Computed values

Formula, Space group, Method, Remark, Result
RhBO3, R-3c, r2SCAN meta-GGA, -, G 118 GPa; tensile modulus 303 GPa
Sr2Cu(BO3)2, "P21/c, no. 14", r²SCAN+U, the magnetic order is undecided, maximum local moment m_max 0.68 Bohr magnetons; saturation magnetization 0.086 T; energy gain of the FM state over the most stable alternative spin configuration 0.0 meV per magnetic atom